With RPBE on r2SCAN geometries, we obtain for dissolved V in ZrB2 (P6/mmm) (rich limits set by the pure elements or spontaneous vacancies, ignoring other compounds) (remark: the same calculation in r2SCAN missed its lab check; may not be converged with the cell's size; this route is in doubt) an equilibrium activation energy of diffusion by Zr vacancies, from its most stable site (Zr-rich) of 10.09 eV and an equilibrium activation energy of diffusion by Zr vacancies, from its most stable site (B-rich) of 7.10 eV.
With PBEsol on r2SCAN geometries, we obtain for Cu impurity in ZrSi₂ (Cmcm) (rich limits set by the pure elements or spontaneous vacancies, ignoring other compounds) (remark: the same calculation in r2SCAN missed its lab check) an equilibrium activation energy of diffusion by Zr vacancies, from its most stable site (Zr-rich) of 11.55 eV, an equilibrium activation energy of diffusion by Si vacancies, from its most stable site (Zr-rich) of 1.49 eV, an equilibrium activation energy of diffusion by Zr vacancies, from its most stable site (Si-rich) of 5.86 eV and an equilibrium activation energy of diffusion by Si vacancies, from its most stable site (Si-rich) of 2.62 eV.
With r2SCAN, we obtain for Ir impurity in ZrC (Fm-3m) (rich limits set by the pure elements or spontaneous vacancies, ignoring other compounds) (remark: this method missed its lab check; this route is in doubt) an equilibrium activation energy of diffusion by Zr vacancies, from its most stable site (Zr-rich) of 10.51 eV and an equilibrium activation energy of diffusion by Zr vacancies, from its most stable site (C-rich) of 9.37 eV.